DFT results

transition-state theory on rev-vdW-DF2//r2SCAN+rVV10 predicts that the reaction Ru(tmm)(CO)3 → Ru(tmm)(CO)2* + CO (Ru(tmm)(CO)3 = tricarbonyl(trimethylenemethane)ruthenium) on bare amorphous HfO2 (1.19 nm² cell, gas at 10 Pa) (remark: this method missed its lab check on sticking probabilities; one patch of a glass that a learned potential made; the adsorbed molecule has a nearly broken bond) has a log10 of net reaction events per site per second at 150 °C, disregarding competing reactions of -6.7, a log10 of net reaction events per site per second at 250 °C, disregarding competing reactions of -5.6, a log10 of net reaction events per site per second at 350 °C, disregarding competing reactions of -4.8 and a log10 of net reaction events per site per second at 450 °C, disregarding competing reactions of -4.3.
transition-state theory on rev-vdW-DF2//r2SCAN+rVV10 gives the reaction [C4H9S]* + Mo(C6H6)2 → [C4H9S]Mo(C6H6)* + C6H6 at a full inhibitor layer of butanethiol (bound by BuSH → C4H9S* + ½ H2; 6.1 per nm²), less one molecule per cell, on bare W(110) (1.48 nm² cell, gas at 10 Pa) (remark: not checked against measurements; a spectator ligand has slipped on or left its metal; a structure isn't fully relaxed; from a constrained structure, not a true saddle; the reference layer relaxed to a lower form; the separated products may be too high; the top is only an upper limit; the top may be a constrained point on the way into the layer; with estimated vibrations) a log10 of net reaction events per site per second at 150 °C, disregarding competing reactions of -39.9, a log10 of net reaction events per site per second at 250 °C, disregarding competing reactions of -32.5 and a log10 of net reaction events per site per second at 350 °C, disregarding competing reactions of -27.3.
transition-state theory on r2SCAN+rVV10 gives the reaction OMe* + RuO4 → RuO4(OMe)* (bound by one of its O in the place of that OMe) on α-cristobalite SiO2(101) with 4.9 OCH3 per nm² (1.63 nm² cell, gas at 10 Pa) (remark: this method missed its lab check on sticking probabilities; with estimated vibrations) a log10 of the pre-exponential factor for the reaction from the adsorbed state in s⁻¹ at 250 °C of 11.0 and a common logarithm of the forward reaction rate coefficient (per second, from the adsorbed state) at 250 °C of 0.2.
transition-state theory on optB88-vdW//r2SCAN+rVV10 predicts that the reaction MoCl5 → MoCl4* + Cl* at a full inhibitor layer of CF3C2H4SH (bound by CF3C2H4SH → C3H4SF3* + ½ H2; 5.6 per nm²), less one molecule per cell, on clean (100) surface of TiN (lateral cell area 1.78 nm², under 10 Pa of gas) (remark: not checked against measurements; a product has no bond to the surface, and might desorb; its electronic state is in doubt; the product can fall back, so it assumes a further step that takes 1 s; with estimated vibrations) has a log10 of net reaction events per site per second at 250 °C, disregarding competing reactions of -10.6, a log10 of net reaction events per site per second at 400 °C, disregarding competing reactions of -8.8 and a log10 of net reaction events per site per second at 550 °C, disregarding competing reactions of -9.4.
transition-state theory on r2SCAN+rVV10 gives the reaction Hf(NMe2)4 → Hf(NMe2)3* + NMe2* (Hf(NMe2)4 = tetrakis(dimethylamido)hafnium) at a full inhibitor layer of phenol (bound by phenol → C6H5O* + ½ H2; 2.5 per nm²) on clean Ru(0001) (lateral cell area 1.57 nm², under 10 Pa of gas) (remark: not checked against measurements; from a constrained structure, not a true saddle; the inhibitors move aside, over an unknown barrier; with estimated vibrations) a log10 of net reaction events per site per second at 150 °C, disregarding competing reactions of -17.9, a log10 of net reaction events per site per second at 250 °C, disregarding competing reactions of -15.7 and a log10 of net reaction events per site per second at 350 °C, disregarding competing reactions of -14.3.